Simulation summary

compound; symmetry; system; theory; remark; electron affinity [eV]; expt.
(11-20) ordered Ga0.5Al0.5P surface; No. 156; d_slab = 9.7 Å; r²SCAN; -; 3.9; -
B1 N1; No. 187; atomically thin sheet, 1-layer; GGA-PBEsol; -; 1.3; B1 N1 (cubic, F-43m): electron affinity = -0.3 eV
(11-20) Al1 Ga1 In2 N4 surface; No. 156; d_slab = 8.4 Å; optB88-vdW; -; 4.9; -
(11-20) wurtzite AgBr surface; -; d_slab = 4.4 Å; r²SCAN; -; 3.5; AgBr (Fm-3m): electron affinity = 3.5 eV (p-type)
(110) rutile GeO2 surface; -; d_slab = 15.9 Å; DFT-LDA; -; 6.9; -
(11-20) Ag1 Co1 O2 surface; No. 166; d_slab = 5.7 Å; DFT-LDA; -; 4.8; -
Ge4Si; C2/m; (100) surface, 11.4 Å film, hydrogen-capped; HSEsol; doubtful: the cell's symmetry or starting geometry may have kept it from a lower structure; 3.4; -
(010) Al1 Ga1 In1 P3 surface; No. 8; d_slab = 7.9 Å; HSE06@PBE; -; 3.8; -